{"formula": "ordered Si0.5Ge0.5", "sg": "P63mc, no. 186", "xc": "PET-MAD-S 1.6 (machine-learned potential)", "isotropic average of the lattice thermal conductivity tensor at 300 K [W/m-K]": 115.0, "phonon thermal conductivity κ_ph in the plane normal to c at 300 K [W/m-K]": 121.7, "lattice contribution to the c-axis thermal conductivity at 300 K [W/m-K]": 101.6, "isotopically pure lattice thermal conductivity κ_pure at 300 K, averaged over x, y and z [W/m-K]": 160.2}
{"formula": "sinoite (disilicon dinitride oxide)", "case": "-1% uniaxial strain along [001]", "xc": "PET-OMat-S (machine-learned potential)", "isotropic average of the lattice thermal conductivity tensor at 300 K [W/m-K]": 71.41, "isotopically pure lattice thermal conductivity κ_pure at 300 K, averaged over x, y and z [W/m-K]": 72.48}
{"formula": "NaScS2", "sg": "R-3m", "xc": "PET-OMAD-S (machine-learned potential)", "isotropic average of the lattice thermal conductivity tensor at 300 K [W/m-K]": 5.878, "phonon thermal conductivity κ_ph in the plane normal to c at 300 K [W/m-K]": 7.238, "lattice contribution to the c-axis thermal conductivity at 300 K [W/m-K]": 3.157, "isotopically pure lattice thermal conductivity κ_pure at 300 K, averaged over x, y and z [W/m-K]": 5.902}
{"formula": "SiGe2", "sg": "P-3m1, no. 164", "xc": "PET-MAD-S 1.6 (machine-learned potential)", "isotropic average of the lattice thermal conductivity tensor at 300 K [W/m-K]": 47.48, "phonon thermal conductivity κ_ph in the plane normal to c at 300 K [W/m-K]": 51.53, "lattice contribution to the c-axis thermal conductivity at 300 K [W/m-K]": 39.38, "isotopically pure lattice thermal conductivity κ_pure at 300 K, averaged over x, y and z [W/m-K]": 53.19}
{"formula": "Zn6S5Se", "sg": "Pmm2, no. 25", "xc": "PET-MAD-S 1.6 (machine-learned potential)", "isotropic average of the lattice thermal conductivity tensor at 300 K [W/m-K]": 21.33, "isotopically pure lattice thermal conductivity κ_pure at 300 K, averaged over x, y and z [W/m-K]": 22.80}
{"formula": "wurtzite boron nitride", "case": "-1.5% uniaxial strain along [11-20]", "xc": "PET-OMat-S (machine-learned potential)", "isotropic average of the lattice thermal conductivity tensor at 300 K [W/m-K]": 670.8, "phonon thermal conductivity κ_ph in the plane normal to c at 300 K [W/m-K]": 692.0, "lattice contribution to the c-axis thermal conductivity at 300 K [W/m-K]": 628.4, "isotopically pure lattice thermal conductivity κ_pure at 300 K, averaged over x, y and z [W/m-K]": 1246, "experimental value": "unstrained BN (hexagonal, P63/mmc): thermal conductivity = 400 W/(m K) (in the basal plane), thermal conductivity = 3 W/(m K) (along c, approximate value); unstrained BN (phase not stated): thermal conductivity = 60 W/(m K) (ceramic, 298 to 373 K)"}
{"formula": "Al2PSb", "sg": "R3m", "case": "at 3 GPa", "xc": "PET-MAD-S 1.6+D3(BJ) (machine-learned potential)", "isotropic average of the lattice thermal conductivity tensor at 300 K [W/m-K]": 33.38, "phonon thermal conductivity κ_ph in the plane normal to c at 300 K [W/m-K]": 35.62, "lattice contribution to the c-axis thermal conductivity at 300 K [W/m-K]": 28.90, "isotopically pure lattice thermal conductivity κ_pure at 300 K, averaged over x, y and z [W/m-K]": 33.89}
{"formula": "zinc silicon nitride", "sg": "I-42d, no. 122", "case": "+2.4% biaxial strain in the (001) plane", "xc": "DFT-r2SCAN", "isotropic average of the lattice thermal conductivity tensor at 300 K [W/m-K]": 38.78, "phonon thermal conductivity κ_ph in the plane normal to c at 300 K [W/m-K]": 37.59, "lattice contribution to the c-axis thermal conductivity at 300 K [W/m-K]": 41.18, "isotopically pure lattice thermal conductivity κ_pure at 300 K, averaged over x, y and z [W/m-K]": 40.29}
{"formula": "2H-AuAlO2", "sg": "P63/mmc", "xc": "DFT-PBEsol", "isotropic average of the lattice thermal conductivity tensor at 300 K [W/m-K]": 38.08, "phonon thermal conductivity κ_ph in the plane normal to c at 300 K [W/m-K]": 41.09, "lattice contribution to the c-axis thermal conductivity at 300 K [W/m-K]": 32.05, "isotopically pure lattice thermal conductivity κ_pure at 300 K, averaged over x, y and z [W/m-K]": 38.12}
{"formula": "Al2GaP3", "sg": "Imm2, no. 44", "case": "at 4 GPa", "xc": "PET-OMAD-S (machine-learned potential)", "isotropic average of the lattice thermal conductivity tensor at 300 K [W/m-K]": 37.19, "isotopically pure lattice thermal conductivity κ_pure at 300 K, averaged over x, y and z [W/m-K]": 37.89}
{"formula": "ordered Sc0.5Al0.5N", "sg": "P-4m2, no. 115", "xc": "PET-MAD-S 1.6 (machine-learned potential)", "isotropic average of the lattice thermal conductivity tensor at 300 K [W/m-K]": 90.23, "phonon thermal conductivity κ_ph in the plane normal to c at 300 K [W/m-K]": 101.3, "lattice contribution to the c-axis thermal conductivity at 300 K [W/m-K]": 67.99, "isotopically pure lattice thermal conductivity κ_pure at 300 K, averaged over x, y and z [W/m-K]": 90.30}
{"formula": "CuAu-ordered Ga0.5Al0.5As", "case": "at 2 GPa", "xc": "PET-MAD-S 1.6 (machine-learned potential)", "isotropic average of the lattice thermal conductivity tensor at 300 K [W/m-K]": 42.24, "phonon thermal conductivity κ_ph in the plane normal to c at 300 K [W/m-K]": 43.32, "lattice contribution to the c-axis thermal conductivity at 300 K [W/m-K]": 40.07, "isotopically pure lattice thermal conductivity κ_pure at 300 K, averaged over x, y and z [W/m-K]": 42.96, "experimental value": "Ga0.5Al0.5As (alloy, F-43m) at ambient pressure: thermal conductivity = 11 W/(m K) (alloy)"}
{"formula": "tantalum(V) oxide", "sg": "Cmmm, no. 65", "case": "+1% biaxial strain in the (001) plane", "xc": "DFT-r2SCAN", "isotropic average of the lattice thermal conductivity tensor at 300 K [W/m-K]": 11.82, "isotopically pure lattice thermal conductivity κ_pure at 300 K, averaged over x, y and z [W/m-K]": 11.83, "experimental value": "Ta2O5 (phase not stated): thermal conductivity = 0.12 W/(m K) (cross-plane, 0.5-2.0 um sputtered film on silicon)"}
{"formula": "Nb3K2RbO9", "sg": "P3m1, no. 156", "xc": "DFT-r2SCAN", "isotropic average of the lattice thermal conductivity tensor at 300 K [W/m-K]": 6.792, "phonon thermal conductivity κ_ph in the plane normal to c at 300 K [W/m-K]": 7.103, "lattice contribution to the c-axis thermal conductivity at 300 K [W/m-K]": 6.170, "isotopically pure lattice thermal conductivity κ_pure at 300 K, averaged over x, y and z [W/m-K]": 6.820}
{"formula": "aluminum antimonide", "xc": "DFT-PBEsol", "isotropic average of the lattice thermal conductivity tensor at 300 K [W/m-K]": 41.45, "isotopically pure lattice thermal conductivity κ_pure at 300 K, averaged over x, y and z [W/m-K]": 42.38, "experimental value": "thermal conductivity = 60 W/(m K) (sphalerite, 300 K)"}
{"formula": "ordered Cd0.25Zn0.75Se", "sg": "P3m1, no. 156", "xc": "PET-MAD-S 1.6 (machine-learned potential)", "isotropic average of the lattice thermal conductivity tensor at 300 K [W/m-K]": 7.058, "phonon thermal conductivity κ_ph in the plane normal to c at 300 K [W/m-K]": 7.981, "lattice contribution to the c-axis thermal conductivity at 300 K [W/m-K]": 5.213, "isotopically pure lattice thermal conductivity κ_pure at 300 K, averaged over x, y and z [W/m-K]": 7.330}